Hf3AlC in Cmcm
functional: linear response in r²SCAN
λ_ep: 0.37

AlZr3N in Cmcm
functional: linear response in r²SCAN
λ_ep: 0.38

MgZn2-type Ru2Tm
functional: linear response in PBEsol
λ_ep: 0.81

CoNb4Ge in P4/mcc
functional: linear response in r²SCAN
λ_ep: 0.63

Al2V5C3 in R-3m
functional: linear response in r²SCAN
λ_ep: 0.29

MoDyC2 in Pnma
functional: linear response in r²SCAN
λ_ep: 0.52

Pd4CaGe2 in P42/mnm
functional: linear response in r²SCAN
λ_ep: 0.42

AlTi4CO2 in P63/mmc
functional: linear response in r²SCAN
λ_ep: 0.51

Cu4ZrSi2 in P42/mnm
functional: linear response in r²SCAN
λ_ep: 0.29

NiCoSi4 in P4/mmm
functional: linear response in r²SCAN
λ_ep: 0.22

In3Mg2Y in Cmmm
functional: linear response in r²SCAN
λ_ep: 0.357

Ti2ScN2 in Immm
functional: linear response in r²SCAN
λ_ep: 0.53